First-principles data

1. YSc3O6 (space group Ia-3), Co on Sc's site: r2SCAN, against HSE06's band edges donor ionization energy ΔED from the conduction band edge 4.19 eV, acceptor ionization energy 2.22 eV, deepest defect level measured from the nearest band edge 2.22 eV
2. Fe13Ir3 (space group P4/mmm): r2SCAN shear modulus of elasticity 93 GPa, Young's modulus of elasticity 242 GPa
3. Ga4SnSb2Te (space group I-42m), neutral Te vacancy: r2SCAN+rVV10 vacancy-induced Δμ_tot 0.00 μB
4. zinc-blende magnesium telluride: the study of doping limits (r2SCAN+rVV10, against HSE06's band edges) p-type Fermi-level pinning energy above the valence-band maximum 0.31 eV, n-type doping limit below the conduction band minimum -0.04 eV
5. monoclinic Mg8V5O16 (space group C2/m, No. 12), element: O: r2SCAN+U energy to create one oxygen vacancy on a crystal facet 4.24 eV
6. Ba3Pt4Sb4 (space group Immm), (015) surface: r2SCAN+rVV10 E_surf 0.9 J/m2
7. half-Heusler NbCoSb, (110)-oriented surface: the study of adsorption in BEEF-vdW (on RPBE's structures) Bayesian error estimate σ for the adsorption energy of hydrogen (BEEF-vdW) 0.06 eV, BEEF-vdW uncertainty in the adsorption energy of OH 0.21 eV, BEEF-vdW ensemble uncertainty in the adsorption energy difference between H and OH 0.18 eV
8. SrRhBi2 (space group Immm): r2SCAN+rVV10 ρ 9.30 g/cm3, formation energy with respect to competing phases 34 meV atom⁻¹, atomization energy per atom 3.77 eV/atom, density of states at the Fermi level 0.49 per eV per atom
9. monoclinic Zr3ZnGa3 (space group C2/m, No. 12): r2SCAN ρ 7.10 g/cm3, formation energy with respect to competing phases 12 meV atom⁻¹, atomization energy per atom 4.51 eV/atom, density of states at the Fermi level 0.44 per eV per atom
10. triclinic Ti2ON2 (space group P1, No. 1): derived from a search for surface states (r2SCAN) (remark: may differ on a face or cut of like energy; a learned potential puts a cut that couldn't be used 0.44 J/m² lower) surface band gap as a percentage of the bulk gap at the semi-local level 48 %
11. monoclinic CaAl2O4 (calcium monoaluminate) (space group P2_1, No. 4), (100)-oriented surface: r2SCAN E_surf 1.4 J/m2
12. rhombohedral Ce2Co3Ru (space group R-3m, No. 166): r2SCAN shear modulus of elasticity 28 GPa, Young's modulus of elasticity 78 GPa
13. tetragonal Cu2MgSnS4 (copper magnesium tin sulfide) (space group I-42m, No. 121): r2SCAN lowest E_f (antisite pair) 0.25 eV
14. tetragonal AgAlSnSe4 (space group I-4, No. 82): r2SCAN+rVV10 ΔEf -0.6 eV/atom
15. monoclinic Sr2SiTe2Se2 (space group P2_1/m, No. 11): r2SCAN ion-clamped dielectric constant (r²SCAN) 5.92
16. monoclinic ZrTa5C6 (space group C2/m, No. 12), dilute Cl impurity: r2SCAN E_sol(Cl_C) 2.11 eV, enthalpy of solution of Cl substituting for C at the solubility limit 4.42 eV, misfit volume of substitutional chlorine on the carbon sublattice 12.1 Å³
17. triclinic Ag2HgGeTe2S2 (space group P1, No. 1): r2SCAN magnetic moment per atom 0.0 μB/atom
18. hexagonal Y5Sb3 (space group P6_3/mcm, No. 193), (11-22)-oriented surface: r2SCAN electron work function 3.1 eV
19. tetragonal Ag2ZnSiTe4 (space group I-4, No. 82), beryllium at an interstitial site: the study of a defect in DD-RSH-CAM (with r2SCAN+rVV10's lattice and size correction) EC − ED (DD-RSH-CAM) 0.70 eV, DD-RSH-CAM depth of the defect's deepest level from the nearer band edge 0.70 eV
20. rhombohedral Ra2Pb(AsO4)2 (space group R-3m, No. 166): r2SCAN ρ 7.39 g/cm3, formation energy with respect to competing phases 20 meV atom⁻¹, atomization energy per atom 4.73 eV/atom
21. orthorhombic BaMg2F6 (space group Pnma, No. 62), (211)-oriented surface: r2SCAN E_surf 0.7 J/m2
22. cubic Nb3W (space group Fm-3m, No. 225), (331)-oriented surface: r2SCAN+rVV10 E_surf 3.0 J/m2
23. cubic Fe3Ir13 (space group Im-3m, No. 229): r2SCAN atomic volume 14 Å3/atom
24. Tb2Ir2Hg (space group C2/c), (101) surface: r2SCAN electron work function 3.7 eV